AuAg(11$\bar{2}$0) slab [R$\bar{3}$m], 4.3 Å slab
functional: GGA-PBEsol
surface energy: 1.20 J/m²

Li$_{4}$Ag$_{2}$InBi [R3m]
functional: GGA-PBEsol
bulk modulus: 48 GPa

ordered Sn$_{0.25}$Ge$_{0.75}$ [R3m], point defect B$_{\mathrm{Ge}}$ (next to 1 Ge and 3 Sn), 1-in-21 replacement
functional: PBE+D3(BJ)
density of states within about 0.4 eV of the Fermi level: 0.124 states/eV per atom

HfZr$_{5}$N$_{6}$ [P$\bar{6}$m2], neutral point defect V$_{\mathrm{N}}$ (site 2 of 3), 36-atom supercell
functional: optB88-vdW
density of states within about 0.4 eV of the Fermi level: 0.301 states/eV per atom

BiSbBr$_{6}$ [R3]
functional: LDA
remark: doubtful: it includes the strain energy of another functional's geometry
formation energy: -0.95 eV per atom

ordered Ta$_{0.25}$Nb$_{0.75}$P [C2], neutral point defect P$_{\mathrm{Ta}}$, 32-atom supercell
functional: r²SCAN
mean outward shift of the defect site's first shell of neighbours: 0.016 Å
largest shift of a host atom: 0.049 Å

3C-SiC(110) slab, H-terminated 15.5 Å slab
functional: GGA-PBEsol
electron affinity: 3.47 eV

YScN$_{2}$ [C2/m]
functional: MACE-MPA-0 (machine-learned potential)
bulk modulus: 183 GPa

chalcopyrite ZnGeP2 [I-42d], neutral Zn-on-Ge antisite, 32-atom cell, from the pure elements
functional: GGA-PBE
formation energy: 1.02 eV

HfTi$_{2}$N$_{2}$O(110) slab [I4mm], 8.6 Å slab
functional: revPBE
remark: doubtful: it includes the strain energy of another functional's geometry
surface energy: 0.88 J/m²

Ti3VC2N2 [R3m]
functional: optB88-vdW
remark: doubtful: it includes the strain energy of another functional's geometry
formation energy: -1.48 eV per atom

Ga$_{2}$AlSb$_{3}$ [Imm2]
functional: optB88-vdW
calculated band gap: 0.38 eV